Computed values

At the LDA (VWN) level, MgCdZnO<sub>3</sub> (space group P3m1) (under biaxial strain of -2% in the (0001) plane) shows a conduction-band effective mass of 0.21 m₀.
According to optB88-vdW, Rb<sub>2</sub>HgBiF<sub>6</sub> (space group Fm-3m) has an electronic DOS g(E<sub>F</sub>) of 0.337 states/eV per atom.